First-principles data

La$_3$CoGaS$_7$ in P6$_3$, No. 173, neutral Cu interstitial, 24-atom supercell, referenced to the pure elements by HSE06 => E$_{form}$ 0.7 eV
V$_5$Ga$_3$ in Fmmm, No. 69, neutral vanadium vacancy (11-fold site), V-rich limit, 32-atom supercell by PBEsol => E$_{form}$ 1.5 eV
MgCd2Zn3O6 in Pm, neutral Cd vacancy (site 2 of 2), 24-atom cell, from the pure elements by PET-OMat-S (machine-learned potential) => E$_{form}$ 4.5 eV
RbNaMg2Bi2 in P4mm, neutral Na vacancy, 24-atom cell, from the pure elements by PBEsol => E$_{form}$ 1.2 eV